DFT results

When a Zn atom (bonded to 3 O; 3.97 Å from the defect) at an O vacancy holding two H (charge 0; as two H on metals; the missing O was bonded to 2 Ga and 1 Zn; nearest metals Zn at 1.7 Å, Ga at 2.0 Å, Ga at 2.7 Å, Zn at 2.8 Å and Zn at 3.5 Å) in amorphous InGaZnO4 of low density (5.24 g/cm³) is calculated with HSE06 on r2SCAN geometries (remark: such values missed their lab check; a learned potential made the glass; includes a lasting rearrangement of the glass), the ⁶⁷Zn quadrupolar coupling constant C_Q is 54.5 MHz.